La3SbN2 in Pmmn / r2SCANh / calculated direct gap Eg^dir: 0.47 eV / calculated density: 6.38 g/cc / decomposition energy ΔEd (compound minus competing phases): 16 meV per atom
Sc3AlO6 in R-3, (21-31) surface / r2SCAN+rVV10 / E_surf: 1.71 J/m²
Al₂Ca₃O₆ in I4/mmm, tetragonal / r2SCAN meta-GGA / lattice thermal conductivity along the most conductive direction at 600 K (BTE, r2SCAN): 4.84 W m-1 K-1
Cu5ZnP in P4/mmm / r2SCAN meta-GGA / modulus of rigidity: 48 GPa / elastic modulus: 130 GPa
O₅SrTi₂ in Pnma, orthorhombic / r2SCANh / calculated direct gap Eg^dir: 4.40 eV / calculated band gap including spin-orbit coupling: 4.37 eV / calculated density: 4.23 g/cc / decomposition energy ΔEd (compound minus competing phases): 13 meV per atom
C₄LaN₈RbSi in I-4, tetragonal / r2SCAN+rVV10 / calculated density: 2.86 g/cc / decomposition energy ΔEd (compound minus competing phases): 34 meV per atom / cohesive energy: 5.91 eV per atom
Cu3Au-type PbPt₃ / r2SCAN meta-GGA / net spin moment: 0.00 Bohr magnetons per atom
Bi4Ti3O12 in Aea2 / r2SCAN meta-GGA / E_form: -2.29 eV per atom
Lu₂S₄Zn in Pnma, orthorhombic, (121) slab / r2SCAN meta-GGA / E_surf: 0.75 J/m²
N₂TeTh₂ in I4/mmm, tetragonal / r2SCANh / calculated bandgap energy: 2.56 eV
Ca₃O₂₅V₁₀ in P1, triclinic / r2SCAN+U with the gap of HSE06, with independent particles / extinction coefficient κ of the film at a wavelength of 365 nm: 0.37 / film n at 365 nm: 2.02
BeCdGe₂P₄ in I-4, tetragonal / Boltzmann equation in r2SCAN+rVV10 / relative coherence contribution to the lattice thermal conductivity at 300 K (BTE, r2SCAN): 0.27 % / max-to-min anisotropy ratio of the phonon thermal conductivity at 300 K from r²SCAN BTE calculations: 1.22 / smallest principal value of the lattice thermal conductivity tensor at 300 K from the Boltzmann transport equation with r²SCAN: 17.73 W m-1 K-1 / average phonon linewidth-to-frequency ratio at 300 K from the Boltzmann transport equation with r2SCAN: 0.47 % / average κ_lat (r2SCAN+vdW, 300 K): 20.36 W m-1 K-1